{"formula": "F6 Li1 Na5", "sg": "P-3m1, trigonal", "xc": "PBE", "mean electron effective mass [electron masses]": 0.62}
{"formula": "InAl4N5", "sg": "R-3m", "xc": "mBJ", "remark": "doubtful", "mean electron effective mass [electron masses]": 0.45}
{"formula": "BN", "sg": "F-43m", "xc": "PBE+D3(BJ)", "mean electron effective mass [electron masses]": 0.38}
{"formula": "Ga4 S1 Se3", "sg": "P3m1, trigonal", "case": "[11-20]–[0001] shear strain: +3.6%", "xc": "r2SCAN+D3(BJ)", "remark": "doubtful", "mean electron effective mass [electron masses]": 0.20}
{"formula": "high quartz (SiO2)", "case": "pressure: 4 GPa", "xc": "PBEsol", "mean electron effective mass [electron masses]": 0.53, "measured": "SiO2 (amorphous): electron mass 0.5 m_e (film, tunnelling effective mass, thermally grown thin oxide, Fowler-Nordheim tunnelling)"}
{"formula": "YSc2InN4", "sg": "I-4m2", "case": "+1% biaxial strain in the (001) plane", "xc": "PBE", "mean electron effective mass [electron masses]": 0.32}
{"formula": "Al1 B2 Ga1 N4", "sg": "Amm2, orthorhombic", "case": "-1% [001] uniaxial strain", "xc": "PBEsol", "remark": "doubtful", "mean electron effective mass [electron masses]": 0.67}
{"formula": "Ga1 In1 Mg3 O6", "sg": "R3m, rhombohedral", "xc": "PBEsol", "mean electron effective mass [electron masses]": 0.29}
{"formula": "InGaN2", "sg": "P3m1", "case": "+1.5% uniaxial strain along [1-100]", "xc": "r²SCAN", "mean electron effective mass [electron masses]": 0.08}
{"formula": "C", "sg": "Ia-3", "case": "-2.4% biaxial strain in the (110) plane", "xc": "PBEsol", "mean electron effective mass [electron masses]": 0.43, "measured": "unstrained C (diamond, Fd-3m): electron mass 0.386 m_e (single crystal, conductivity, time-resolved cyclotron resonance)"}
{"formula": "Cu1 Nb1 O2 S1", "sg": "Cc, monoclinic", "xc": "PBEsol", "remark": "doubtful: the gap is so narrow that the bands may be inverted", "mean electron effective mass [electron masses]": 1.01}
{"formula": "KLaTi2O6", "sg": "Pmm2", "xc": "PBE", "remark": "doubtful", "mean electron effective mass [electron masses]": 0.97}
{"formula": "Bi1 Ga2 In1 O6", "sg": "R3, rhombohedral", "xc": "optB88-vdW", "mean electron effective mass [electron masses]": 0.43}
{"formula": "Mg4SnSiO8", "sg": "P3m1", "case": "+1.5% uniaxial strain along [0001], other dimensions held", "xc": "LDA", "mean electron effective mass [electron masses]": 0.41}
{"formula": "cubic perovskite PbSnO3", "xc": "r2SCAN+SOC", "mean electron effective mass [electron masses]": 0.28}
{"formula": "Al3 As1 Ga1 Sb3", "sg": "Cm, monoclinic", "case": "biaxial ε_∥ = -1%, (100) plane", "xc": "PBE+D3(BJ)", "mean electron effective mass [electron masses]": 0.07}
{"formula": "alpha-NaAlO2", "sg": "R-3m, rhombohedral", "xc": "LDA", "mean electron effective mass [electron masses]": 0.39}
{"formula": "Mo1 S3 Te1 W1", "sg": "P3m1, trigonal", "case": "biaxial ε_∥ = -1.5%, (0001) plane", "xc": "LDA", "mean electron effective mass [electron masses]": 0.50}
{"formula": "Al1 B3 N4", "sg": "Imm2, orthorhombic", "xc": "r2SCAN+D3(BJ)", "mean electron effective mass [electron masses]": 0.64}
{"formula": "S4 Sn1 Ti1", "sg": "P-3m1, trigonal", "xc": "PBE+D3(BJ)", "remark": "doubtful: the gap is so narrow that the bands may be inverted", "mean electron effective mass [electron masses]": 0.67}
{"formula": "Mg1 O3 Zn2", "sg": "P3m1, trigonal", "case": "biaxial ε_∥ = +0.75%, (10-10) plane", "xc": "PBEsol", "mean electron effective mass [electron masses]": 0.22}
{"formula": "Ga4Br7", "sg": "R-3m", "xc": "PBEsol", "mean electron effective mass [electron masses]": 0.47}
{"formula": "Al1 In5 P6", "sg": "P3m1, trigonal", "xc": "SCAN", "mean electron effective mass [electron masses]": 0.08}
{"formula": "Al4 S3 Se1", "sg": "P3m1, trigonal", "xc": "PBEsol+D3(BJ)", "mean electron effective mass [electron masses]": 0.50}
{"formula": "CdZn4Te5", "sg": "I-4m2", "case": "+0.5% uniaxial strain along [001]", "xc": "LDA", "mean electron effective mass [electron masses]": 0.08}
{"formula": "Ga1 I1 Mg1 Se2", "sg": "P2/m, monoclinic", "xc": "PBEsol", "mean electron effective mass [electron masses]": 0.14}
{"formula": "O4 Sn3 Zn1", "sg": "P4mm, tetragonal", "case": "pressure: 3 GPa", "xc": "rVV10", "mean electron effective mass [electron masses]": 0.51}
{"formula": "Ba1 O6 Sn1 Zr2", "sg": "Pmm2, orthorhombic", "case": "under biaxial strain of -3.6% in the (010) plane, other dimensions fixed", "xc": "PBE", "mean electron effective mass [electron masses]": 0.81}
{"formula": "sinoite (Si2N2O)", "case": "biaxial ε_∥ = -2.4%, (001) plane", "xc": "r²SCAN", "mean electron effective mass [electron masses]": 0.46}
{"formula": "As1 In1 Ni2 O6", "sg": "R3, rhombohedral", "xc": "PBE", "mean electron effective mass [electron masses]": 0.30}
{"formula": "PbSrHfSnO6", "sg": "Pmmm", "case": "at 9 GPa", "xc": "SCAN", "mean electron effective mass [electron masses]": 0.52}
{"formula": "rutile-type CaBr2", "sg": "P42/mnm, tetragonal", "case": "+1% [110] uniaxial strain", "xc": "PBEsol", "mean electron effective mass [electron masses]": 0.77}